1. anti-Th3P4-type Gd₄Sb₃, Zr at the Gd position (Zr_Gd), 1-in-16 replacement: DFT-PBEsol substitution energy 0.97 eV
2. Mg₈AuAl₂ (#71), neutral H interstitial defect (Hᵢ), 44-atom supercell: DFT-r2SCAN density of states within about 0.4 eV of the Fermi level 0.313 states/eV per atom
3. SrMg₃Cu (#11): MACE-MPA-0 (machine-learned potential) lowest optical phonon at the zone centre (negative if imaginary) 42.90 cm⁻¹
4. InAl₃B₂As₆ (#1), Ge at the B position (Ge_B) (site 1 of 2), 1-in-4 replacement: PET-OMat-S (machine-learned potential) substitution energy -1.31 eV